First-principles data

In-Zn-O in the amorphous phase (In:Zn at. ratio 1:5), Zn atom (bonded to 4 O at 1.88 to 2.12 Å), melt-quench model no. 3, without defects
functional: r2SCAN
remark: such values missed their lab check; a learned potential made the glass
⁶⁷Zn quadrupole coupling constant (C_Q): 39.1 MHz
asymmetry η_Q of the quadrupole coupling tensor: 0.81

reaction AlH(iPr-amd)* → AlH* + iPr-amd* on Al/Cu-terminated η2-CuAl(001) (axes b < c < a), iPr-amd: N,N'-diisopropylacetamidinate
functional: harmonic transition-state theory on RPBE//rev-vdW-DF2
remark: the barrier may be far too high, as the path may not begin at the reactant's lowest pose
log10 k_f(200 °C) in s⁻¹: 5.9
log10 k_f(300 °C) in s⁻¹: 7.4
log10 k_f(400 °C) in s⁻¹: 8.5
log10 k_b (s⁻¹ per site, unit coverages) at 300 °C: 2.7

Ga-Zn-O in the amorphous phase (Ga:Zn at. ratio 1:1), Ga atom (bonded to 4 O; 3.49 Å from the defect) at an O vacancy (charge +2; the missing O was bonded to 2 Ga and 1 Zn; nearest metals Ga at 2.0 Å, Ga at 2.1 Å, Zn at 2.5 Å, Ga at 3.3 Å and Ga at 3.4 Å)
functional: r2SCAN
remark: not checked against measurements; a learned potential made the glass; without the cell's charged background, about 0.2 eV higher per unit of positive charge; with the core hole its sign may differ
initial-state gallium 1s core-electron binding energy minus its mean value in the film without defects: -0.01 eV
initial-state Ga 1s core-level binding energy shift relative to the same atom in the defect-free structure: 0.21 eV

bare β-Si3N4(0001), F atom (bonded to C; one of 3 alike) of intact adsorbed CF4, coverage 0.67 per nm²
functional: r2SCAN ΔSCF on r2SCAN+rVV10 geometries
remark: its lab check passed, but had no case like this; the surface is metastable, as it has a lower form; at best metastable, as a reacted form is lower; less sure, as electrons probably drifted into a level that the hole pulls down
F 1s BE (vs. E_vac of the adsorbate-free surface, one-point calibration to experiment): 695.81 eV

the second intermediate in the aqueous cleavage of the Hf-N bond of Hf(OH)3-NHHf(OH)3 (a cluster model of the oxidised surface of a nitride of Hf) by HF2⁻, 3 further explicit waters, etchant at 1 mol/L, a path on which the metal first binds the new group; at this point: with the bond whole and a new group other than water on the metal
functional: ωB97M-V/SMD//B3LYP-D4
Hf-N WBO (bond to leaving group): 0.48
IAO net charge q(Hf) of the central atom: 1.78 e
IAO charge on the leaving N: -1.00 e

Si(100)-(2×1) surface with every surface dimer terminated by one Cl per atom, etch step Cl(g) → Cl (on its neighbour Si), with none of the surface's bonds parted (the first reaction of Cl• near the C-Si back bond of (*Si)2(*SiCl)CCl; C in place of the reacting Si atom), lateral cell area of 1.18 nm²
functional: rev-vdW-DF2//r2SCAN+rVV10
remark: r2SCAN+rVV10 missed its lab check on barriers; a structure isn't fully relaxed; another bond may react more easily; its electronic state is in doubt; semilocal DFT tends to lower or remove radicals' barriers; the etchant has already bound at the start; the saddle may be that of another motion
energy barrier from the start of the reaction path: 0.06 eV

W in Im-3m, ordered alloy with Nb substituting for 1 of 16 W atoms, neutral W15Nb supercell, space group Pm-3m, uniaxial tension along [100], transverse stresses relaxed
functional: r2SCAN
elastic strain energy per atom under a tensile strain of 15%: 311.8 meV/atom
elastic strain energy per atom under a tensile strain of 17.5%: 385.6 meV/atom
elastic strain energy per atom under a tensile strain of 18.8%: 421.8 meV/atom
elastic strain energy per atom under a tensile strain of 20%: 457.0 meV/atom

gaseous Sn(OtBu)2, name: bis(tert-butoxo)tin
functional: binary-encounter-Bethe (BEB) theory on G0W0 levels//ωB97X-D3(BJ)
remark: not checked against measurements
total ionisation cross section σ_ion for 10 eV electrons: 0.191 Å²
total ionisation cross section σ_ion for 12 eV electrons: 1.17 Å²
total ionisation cross section σ_ion for 15 eV electrons: 4.32 Å²
total ionisation cross section σ_ion for 20 eV electrons: 11.5 Å²
total ionisation cross section σ_ion for 30 eV electrons: 21.6 Å²
total ionisation cross section σ_ion for 50 eV electrons: 29.8 Å²